According to DFT (r2SCAN), PdCo3Sc4 (P4/mmm, #123) has a real permittivity ε′ at 633 nm of 3.9 and an imaginary part of the dielectric function at 633 nm of 13.